Simulation summary

| crystal | symmetry | system | functional | result |
|---|---|---|---|---|
| Ti5Pt3 | Cmmm | Zn substituting for Pt (next to 4 Pt and 8 Ti), 1 in 12 | r2SCAN | density of states within about 0.4 eV of the Fermi level 1.118 states/eV per atom |
| ordered RbKAgAs0.25P0.75 | Cm, monoclinic | - | r2SCAN | formation energy -0.44 eV/atom |
| SrCu3 | R-3m, rhombohedral | Ag at the Cu position (site 1 of 2), 4.17% Ag | PBEsol | density of states within about 0.4 eV of the Fermi level 0.399 states/eV per atom |
| Ba2Ga3Sn | Pmm2, orthorhombic | - | OFR2 | density of states within about 0.4 eV of the Fermi level 0.450 states/eV per atom |